| crystal | space group | case | method | remark | result |
|---|---|---|---|---|---|
| theta-aluminum oxide | C2/m | complex of a Hf-on-Al substitution and a Mg-on-Al substitution, charge +1, spin 1/2, on the Al site with 6 O at a mean 1.93 Å and the Al site with 6 O at a mean 1.93 Å, about C1 symmetry, nucleus: O with 2 Al at 1.73 Å and 1 Mg at 1.97 Å, 2.9 Å from the atom with the most spin | DFT-HSE06 | HSE06, which gave the structure, may spread the hole too far | spin-up minus spin-down p occupation in the atom's PAW sphere 0.021 electrons |
| gaseous ZnEt(SMe) | - | name: ethyl(methanethiolato)zinc | binary-encounter-Bethe (BEB) theory on G0W0 levels//ωB97X-D3(BJ) | not checked against measurements | position of the maximum in the electron ionisation cross-section 71 eV |
| amorphous InGaZnO4 with 6.9 OH per nm² | - | band of the symmetric C-H stretch of CH3 bonded to N (2 modes per cell) at the reacting site before the step O-H* + O-SiMe2(NMe2)* → (O)2SiMe2* + HNMe2 (earlier: SiMe2(NMe2)2 binds at O-H and loses NMe2 as HNMe2), 1.2 nm² cell | rev-vdW-DF2 | one small patch, and a learned potential made the glass | mean length of the bonds involved in the stretch 1.107 Å |
| a-GaZnO (Ga:Zn = 1:1) | - | O atom (bonded to 3 Zn; to 1 Ga and 2 Zn without the defect; 1.54 Å from the defect) at interstitial H (charge -1; as a hydroxyl; nearest metals Zn at 2.2 Å, Zn at 2.3 Å, Zn at 2.4 Å, Zn at 2.5 Å and Zn at 2.8 Å) | LAK on r²SCAN geometries | such values missed their lab check; a learned potential made the glass; metals trap two of the electrons; includes a lasting rearrangement of the glass | C_Q (e²qQ/h) of ¹⁷O 2.66 MHz |